With PBEsol ΔSCF on r²SCAN+rVV10 geometries, we obtain for an O atom (in C2H4O; bonded to C, and to Si of the surface; accepting an H bond from N) of reacted MeCHO (turned into C2H6NO (with NH2 from the slab, on Si)) on β-Si3N4 (0001) with surface densities of 6.0 nm⁻² for NH2 and 6.0 nm⁻² for NH (adsorption density 0.67 nm⁻²) (remark: not checked against measurements; other products may be lower) a core-level O 1s binding-energy shift (relative to O bonded to C in gaseous MeCHO) of -3.14 eV.
With DFT (r2SCAN), we obtain for wurtzite GaN with B on 8.33% of the cation sites ((0001) film at +2% biaxial strain, one quasi-random Ga44B4N48 cell, single domain) (remark: not checked against measurements) an elastic constant C11 of 340 GPa, an elastic constant C12 of 104 GPa, an elastic constant C13 of 92 GPa, an elastic constant C33 of 377 GPa and an elastic constant C44 of 106 GPa.
With r²SCAN+rVV10, we obtain for the reaction Hf(NMe2)4 → Hf(NMe2)3* + NMe2* (Hf(NMe2)4 = tetrakis(dimethylamido)hafnium) at a full inhibitor layer of pyridine (bound by pyridine → C5H4N* + ½ H2; 4.6 per nm²) on bare Mo(110) slab (simulation cell cross-section 1.54 nm²) (remark: not checked against measurements; a higher saddle may lie on the way) a transition-state energy (relative to the separated reactants) of 3.01 eV, an activation barrier (from the adsorbed state) of 3.71 eV and a shift of the transition-state energy by the inhibitor (inhibited less uninhibited surface, each at its best site) of 6.21 eV.
With hybrid DFT (HSE06), we obtain for a nearest-neighbor P_{N}–H_{i} pair in Ga1 N1 (ground-state configuration in each charge state) (remark: not checked against measurements) a change in formation energy at a hydrostatic volume change of -1.5% (charge +1, Fermi level at the valence band top) of 385 meV, a change in formation energy at a hydrostatic volume change of +1.5% (charge +1, Fermi level at the valence band top) of -377 meV, a change in formation energy at -2% biaxial strain in the (001) plane (charge +1, Fermi level at the valence band top) of 785 meV, a change in formation energy at +2% biaxial strain in the (001) plane (charge +1, Fermi level at the valence band top) of -605 meV, a change in formation energy at -1% strain under uniaxial stress along [100] in the most favourable orientation (charge +1, Fermi level at the valence band top) of 166 meV and a change in formation energy at +1% strain under uniaxial stress along [100] in the most favourable orientation (charge +1, Fermi level at the valence band top) of -96 meV.